{"compound": "alpha-quartz O2Si", "system": "oxygen vacancy paired with a magnesium substitutional on silicon, spin magnetic moments of 0 and 1 μB in charge states 0 and -1, respectively, metastable in charge state -1", "method": "DD-r²SCAN", "remark": "such values missed their lab check", "vertical photoionization energy (electron release from charge -1) [eV]": 6.56, "vertical emission energy if radiative (hole capture at charge -1) [eV]": 4.02}
{"compound": "h-BN", "space_group": "P63/mmc", "system": "nitrogen vacancy paired with a magnesium substitutional on boron, at the measured lattice, charge -1, spin 1/2, about Cs symmetry, nucleus: N with 3 B at 1.46 to 1.55 Å, 1.55 Å from the atom with the most spin, mean of 2 alike", "method": "HSE06", "principal ¹⁴N hyperfine value (smallest in size) [MHz]": 0.81, "principal ¹⁴N hyperfine value (middle in size) [MHz]": -2.67, "principal ¹⁴N hyperfine value (largest in size) [MHz]": -2.88, "core-polarization part of the isotropic ¹⁴N hyperfine coupling [MHz]": -0.69}
{"compound": "Ce_Mg-doped MgZnO2 (Pmc2_1, 3.12% of Mg sites, 6.6×10^20 cm^-3)", "system": "ordered alloy, periodically repeated neutral dopants, lattice constants fixed at the undoped r2SCAN values, no SOC", "method": "LAK on r²SCAN geometries", "remark": "not checked against measurements", "Fermi level above the conduction band edge (undoped host with as many electrons in rigid bands) [eV]": 0.740, "density of states at the Fermi level (undoped host with as many electrons in rigid bands) [per eV per cm³]": 1.6e+21}
{"compound": "clean Ag(111) surface after uptake of 27.8 O atoms/nm²", "system": "simulation cell with a 0.86 nm² cross-section parallel to the surface", "method": "rev-vdW-DF2//r²SCAN+rVV10", "remark": "a rebuilt layer, which a real surface needn't reach; r2SCAN+rVV10 missed its lab check on level shifts; the slab may be too thin", "work function [eV]": 5.76, "change in work function from the unmodified surface [eV]": 1.03}
{"compound": "MoO2Br2 on Si-terminated tetragonal MoSi2(112) with 5.6 preadsorbed I atoms per nm²", "system": "1.24 nm² of surface per periodic cell", "method": "RPBE//rev-vdW-DF2", "remark": "the same calculation in rev-vdW-DF2 missed its lab check on clean surfaces; the surface itself rearranges; the layer rearranges into a higher form than its reference, and a lower one may exist; an adsorbed state may be short-lived; the search may have missed a lower arrangement of the layer", "change in adsorption energy from the clean surface (positive if weaker) [eV]": 1.95}
{"compound": "Cl-terminated Si(100)-(2×1) (one Cl per dimer atom)", "system": "one impact of a neutral 75 eV Ar atom, incidence angle 0° from the normal, aiming point displaced 0.1 Å from the centre of the widest gap between the outermost atoms, closest approach of the incident line 1.90 Å to Si 1.2 Å down and 0.15 Å to Si 2.5 Å down from the top, substrate temperature 0 K, at the moment of largest force on the projectile", "method": "r²SCAN molecular dynamics", "remark": "the slab is thin for this impact; one trajectory, not a mean", "depth of the projectile (below the host's highest atom, negative above it) [Å]": 1.44}
{"compound": "Ge(111) whose top Ge atoms each carry one Cl, after 1.6 O per nm² have adsorbed", "system": "simulation cell with a 1.25 nm² cross-section parallel to the surface", "method": "HSE06//r²SCAN+rVV10", "remark": "a rebuilt layer, which a real surface needn't reach; r2SCAN+rVV10 missed its lab check on level shifts", "shift of the vacuum level from the unmodified surface (against the potential deep in the slab) [eV]": 0.11}
{"compound": "a shorted capacitor of polar (Pca21) Hf0.5Zr0.5O2 (001) between Ti-ended TiN(111) electrodes", "system": "8 cation planes thick, ordered alloy, rock-salt TiN strained to fit the film, abrupt single-domain model, polarization counted from cubic fluorite, with Ta in place of the metal of the electrode's first plane at its top interface", "method": "r²SCAN+rVV10", "remark": "not checked against measurements; such voltages were far off in lab checks, mostly with the wrong sign", "built-in voltage (top electron barrier minus bottom, at zero displacement field) [V]": 0.49}
{"compound": "reaction Hf(NH2)Cp2Cl2* → Hf(NH2)Cp2Cl* + Cl* on Hf/N-terminated HfN(100)", "method": "harmonic transition-state theory on rev-vdW-DF2", "remark": "this method missed its lab check on barriers", "log10 of the backward rate constant in s⁻¹ (300 °C, per site at unit coverages)": 1.6}
{"compound": "bare α-Al2O3(0001)", "system": "C atom (bonded to 3 H and Si; C-Si 1.85 Å; one of 2 alike) of intact adsorbed SiMe3(OMe), coverage 0.73 per nm²", "method": "HSE06 ΔSCF on r²SCAN+rVV10 geometries", "remark": "not checked against measurements; at best metastable, as a reacted form is lower", "core-level C 1s binding-energy shift (relative to C bonded to 3 H and Si in gaseous SiMe3(OMe)) [eV]": -0.29}
{"compound": "amorphous Ga-Zn mixed oxide with a molar Ga-to-Zn ratio of 1:1", "system": "O atom (bonded to 2 Ga and 2 Zn; 3.12 Å from the defect) (the higher in coupling of 2 such) at an O vacancy holding two H (charge 0; as two H on metals; the missing O was bonded to 2 Ga and 1 Zn; nearest metals Ga at 1.8 Å, Ga at 1.9 Å, Zn at 2.4 Å, Zn at 2.6 Å and Ga at 3.4 Å)", "method": "HSE06 on r²SCAN geometries", "remark": "such values missed their lab check; a learned potential made the glass; includes a lasting rearrangement of the glass", "quadrupole coupling C_Q of ¹⁷O [MHz]": 3.48}
{"compound": "the aqueous equilibrium [Ce(H2O)9]⁴⁺ + C2H4O7P2⁴⁻ ⇌ [Ce(C2H5O7P2)(OH)(H2O)4] + 4 H2O", "system": "ligand, in any protonation state: 1-hydroxyethane-1,1-diphosphonate", "method": "PBE0-D3(BJ)/SMD//B3LYP-D4 with no outer waters", "remark": "the same calculation in ωB97M-V/SMD missed its lab check; the method's mean absolute error on like measurements is 10.0 log units", "log10 of the binding constant at 25 °C": 63.9}
{"compound": "NaCl-type GaN with 37.5% Mg and 12.5% W substitution on the cation sublattice", "system": "zero stress, one Ga24Mg18W6N48 special quasirandom structure (SQS)", "method": "r²SCAN+rVV10", "remark": "this method missed its lab check", "energy relative to the wurtzite phase [meV per formula unit]": 170.1}
{"compound": "dissociation of adsorbed SiH2Br2 to adsorbed SiH2Br and Br on Sc/Si-terminated ScSi(010) (unit cell with c < a < b)", "method": "optB88-vdW//rev-vdW-DF2", "remark": "the same calculation in rev-vdW-DF2 missed its lab check; an adsorbate has partly split; it probably has a faster way to split; no saddle was found on the path", "energy of the proposed path's top above the adsorbed reactant [eV]": 0.00}
{"compound": "the transition state of the gas-phase reaction Hf(MeCp)2(CH3)2 + SiH(NH2)3 → HfH(MeCp)2(CH3) + Si(CH3)(NH2)3", "system": "singlet path; second reactant: a molecular model of a hydride on nitride; surface modeled: silicon nitride", "method": "ωB97X-D3(BJ)", "magnitude of the imaginary frequency [cm-1]": 76, "Hf-Si distance (additional bond between the two reactants) [Å]": 3.24, "Hf-Si Mayer bond order (additional bond between the two reactants)": 0.26, "total Hirshfeld charge on the first reactant's atoms [e]": 0.19}
{"compound": "gas-phase dissociative ionization e⁻ + SiF4(NHMe2) → SiF4 + HNMe2⁺ + 2 e⁻", "method": "CCSD(T)//ωB97X-D3(BJ)", "remark": "not checked against measurements", "thermochemical threshold energy at 0 K [eV]": 8.81}
{"compound": "(111) SrF2 surface", "system": "reaction Sr(OiPr)* + F* → Sr vacancy + SrF(OiPr)(g) at a top Sr atom (originally bonded to 7 F), simulation cell with a 1.29 nm² cross-section parallel to the surface", "method": "r²SCAN+rVV10", "remark": "not checked against measurements", "desorption energy of the etch product [eV]": 6.79}
{"compound": "I2* dissociation to 2 I* on NiSi(111) (Ni/Si termination, 13.0 O/nm² precoverage)", "system": "1.16 nm² of surface per periodic cell", "method": "r²SCAN+rVV10//rev-vdW-DF2", "remark": "the same calculation in rev-vdW-DF2 missed its lab check on clean surfaces' barriers; the surface itself rearranges; the layer rearranges into a lower form than its reference; an adsorbed state may be short-lived; the layer has a lower arrangement that the search missed; counts from the reactant's rearranged layer; the top may be too high, as its layer is in a higher form than the reactant's; may include a further rebuilding of the surface; only an estimate, as no saddle converged; the top lies below the separated reactants or products", "activation barrier from the adsorbed reactant [eV]": -0.18}
{"compound": "gaseous GeMe3(NEtMe)", "system": "name: (ethylmethylamino)trimethylgermane", "method": "binary-encounter-Bethe (BEB) theory on G0W0 levels//ωB97X-D3(BJ)", "remark": "not checked against measurements", "electron-impact ionization rate coefficient (Maxwellian electrons, kT = 2 eV) [m³/s]": 7.2e-16, "electron-impact ionization rate coefficient (Maxwellian electrons, kT = 3 eV) [m³/s]": 5.4e-15, "electron-impact ionization rate coefficient (Maxwellian electrons, kT = 5 eV) [m³/s]": 3.4e-14, "electron-impact ionization rate coefficient (Maxwellian electrons, kT = 10 eV) [m³/s]": 1.8e-13}
{"compound": "Si3N4/Si(111)", "system": "N atom (bonded to 3 Si at 1.74 to 1.82 Å; 3.4 Å from the defect's centre; 0.7 Å into the amorphous Si3N4 from the interface) at an N vacancy (charge -1; 1.2 Å into the amorphous Si3N4 from the interface) in a stack", "method": "PBEsol ΔSCF on HSE06 geometries", "remark": "atoms' shifts narrowly missed their lab check; one small model of the interface", "core-level N 1s binding-energy shift (relative to the mean line inside the amorphous Si3N4 without the defect) [eV]": -0.92, "initial-state part of the N 1s shift (relative to the mean line inside the amorphous Si3N4 without the defect) [eV]": -0.18, "final-state (screening) part of the N 1s shift (relative to the mean line inside the amorphous Si3N4 without the defect) [eV]": -0.74}
{"compound": "monoclinic O2Zr", "space_group": "P21/c", "system": "oxygen vacancy paired with a niobium substitutional on zirconium, charge -1, spin 1, on the O site with 4 Zr at a mean 2.21 Å, about C1 symmetry, nucleus: O with 3 Zr at 2.14 to 2.23 Å and 1 Nb at 2.25 Å, 2.25 Å from the atom with the most spin", "method": "HSE06", "principal ¹⁷O hyperfine value (smallest in size) [MHz]": -0.42, "principal ¹⁷O hyperfine value (middle in size) [MHz]": 0.71, "principal ¹⁷O hyperfine value (largest in size) [MHz]": 4.23, "core-polarization part of the isotropic ¹⁷O hyperfine coupling [MHz]": 0.82}
{"compound": "interstitial C atom close to the interface between Al2O3 and 4H-SiC(0001)", "system": "1.7 Å into amorphous Al2O3 from interface 2 (C face, (000-1), of 4H-SiC), bonded to 1 Al + 2 O at charge 0 and to 2 Al + 1 O at charge -4", "method": "HSE06", "remark": "one site in one model; a metastable level; includes a wider rearrangement of the stack; involves a charge that breaks a bond of the interface's own; the defect moves or rebonds away from this site; not converged with the cell's size; this method missed its lab check; includes rebonding", "vertical level above valence band of 4H-SiC (charge -3 to -4) [eV]": 3.86, "relaxation energy after the vertical transition (charge -3 to -4) [eV]": 1.83, "vertical level above valence band of 4H-SiC (charge -4 to -3) [eV]": 0.99, "relaxation energy after the vertical transition (charge -4 to -3) [eV]": 1.04, "mass-weighted displacement ΔQ between the charge states (-3/-4) [amu^½ Å]": 10.8}
{"compound": "GaN(10-10), with one F on each top Ga and one H on each top N", "system": "Mo atom (in Cl2MoO2; bonded to 2 O and 2 Cl, and to 2 F of the surface) of reacted MoO2Cl2 (turned into Cl2FMoO2 (with F from the slab, on F and Ga)), coverage 1.01 × 10¹⁴ cm⁻²", "method": "PBEsol ΔSCF on r²SCAN+rVV10 geometries", "remark": "not checked against measurements; other products may be lower; less sure, as electrons probably drifted into a level that the hole pulls down; less sure for a transition metal in a compound", "core-level Mo 3d5/2 binding-energy shift (relative to Mo bonded to 2 O and 2 Cl in gaseous MoO2Cl2) [eV]": -0.72}
{"compound": "NbSi2", "space_group": "P6222", "system": "V on Si's site", "method": "r²SCAN", "Bader charge of V [e]": 0.71, "magnetic moment of V [μB]": 0, "relaxation volume [Å³]": 2.9, "shortest V-Si distance [Å]": 2.60, "shortest V-Nb distance [Å]": 2.64}